Simulation summary

Within PBEsol, monoclinic AlGaInSb3 in Cm is found to have a ΔHf of -0.09 eV per atom.
rhombohedral Sc3InSeTe5 in R3m was studied in vdW-DF2, where its ΔHf equals -1.00 eV per atom.
Within r2SCAN+SOC, monoclinic Al2B2N2SbAs in Cm is found to have a ΔHf of -0.44 eV per atom.
Within SCAN, tetragonal ZnFe2MnN in P4/mmm (remark: doubtful: it includes the strain energy of another functional's geometry) is found to have a ΔHf of -0.22 eV per atom.
cubic ZrHf3N in Pm-3m was studied in BEEF-vdW, where its ΔHf equals -0.68 eV per atom.
BaCa in Pmmn was studied in PBEsol, where its ΔHf equals 0.03 eV per atom.
Within SOGGA, Nb2H in C222 is found to have a ΔHf of -0.22 eV per atom.
Within MS-PBEl, HfTiZn in P4/nmm is found to have a ΔHf of 0.00 eV per atom.
Within rev-vdW-DF2, orthorhombic Co4YbCaGe4 in Cmmm is found to have a ΔHf of -0.54 eV per atom.
tetragonal SnCd2Mg in P4/mmm was studied in BEEF-vdW, where its ΔHf equals -0.03 eV per atom.
Within r2SCAN, orthorhombic RbCsGeBrCl3 in Imm2 is found to have a ΔHf of -1.65 eV per atom.
triclinic Si4SeS5O2 in P1 was studied in r2SCAN, where its ΔHf equals -1.21 eV per atom.
Within HSE06, tetragonal Al2PtRu in P4/mmm is found to have a ΔHf of -1.16 eV per atom.
Within MACE-MPA-0 (machine-learned potential), Zn3Al in P-6m2 is found to have a ΔHf of 0.03 eV per atom.
Within r2SCAN, Fe2CoGe in F-43m is found to have a ΔHf of -0.10 eV per atom.
Sn5S2SeTe2 in C2/m was studied in r2SCAN+rVV10, where its ΔHf equals -0.37 eV per atom.
Sn3Zn2SeSTe3 in Cm was studied in PET-MAD-S 1.6 (machine-learned potential), where its ΔHf equals -0.40 eV per atom.
Within r2SCAN, tetragonal NiYP2 in I-4m2 is found to have a ΔHf of -1.16 eV per atom.
trigonal AlNaSe2 in P-3m1 was studied in PBEsol, where its ΔHf equals -1.01 eV per atom.
TiTaWRu in P4mm was studied in optB88-vdW, where its ΔHf equals -0.37 eV per atom.
Al2Ga2TeSSe4 in Pm was studied in PBEsol+D3(BJ), where its ΔHf equals -0.64 eV per atom.
Within r2SCAN, cubic RhIrTiMg in F-43m is found to have a ΔHf of -0.85 eV per atom.
Within r2SCAN, rhombohedral CdPb4Se5 in R-3m is found to have a ΔHf of -0.67 eV per atom.
hexagonal Rh3Ta in P63/mmc was studied in PET-OMat-S (machine-learned potential), where its ΔHf equals -0.59 eV per atom.